Calculated properties

K2Na2ThO4 [C2/m], Rb substituting for K, 1 in 6 | r2SCAN+D4 | substitution energy: 0.2 eV
Tl₂CrF₆(101̄1) [P3̄m1], 10.4 Å thick film | r2SCAN meta-GGA | net magnetic moment: 0.2 μB/atom
Y₃Zn₂Ga₄ [C2/m], substitutional Hf impurity at the Y site (Hf_Y) (site 2 of 2), 1 of 9 replaced | PET-OMAD-S (machine-learned potential) | substitution energy: 0.8 eV
TaNbMoMn(110) [P4mm], 6.6 Å thick film | PBEsol+SOC | net magnetic moment: 0.5 μB/atom
Zr2SeTe3 [Pm] | DFT-LDA (remark: doubtful: it includes the strain energy of another functional's geometry) | formation energy: -1.0 eV/atom
FePdP [P4/nmm], substitutional S impurity at the P site (S_P), 1 of 8 replaced | MVS | density of states within about 0.4 eV of the Fermi level: 0.929 states/eV per atom
K4HgP2 [R-3m], (11-20) surface, 5.6 Å film | DFT (PBEsol) | calculated band gap: 0.6 eV
IrCo2Pt [R-3m], (11-20) surface, 5.3 Å film | SOGGA | work function: 4.9 eV
CsRbTe3 [Cmc21], (110) surface, 13.7 Å film | AM05 | electron affinity: 2.8 eV
HfFeGe [P4/nmm], neutral Hf interstitial, 24-atom cell | LAK (remark: doubtful: the average over energy may be far from the value at the Fermi level itself, and can even change the other way) | density of states within about 0.4 eV of the Fermi level: 0.443 states/eV per atom
TiNbCo₄Al₂ [P4̄m2], substitutional Zr impurity at the Ti site (Zr_Ti), 1 of 4 replaced | HSE06 hybrid DFT | substitution energy: 0.4 eV
Ni₂InBi [P6̄m2], substitutional Sb impurity at the Bi site (Sb_Bi) (site 1 of 2), 1 of 9 replaced | SevenNet-l3i5 (machine-learned potential) | substitution energy: -0.7 eV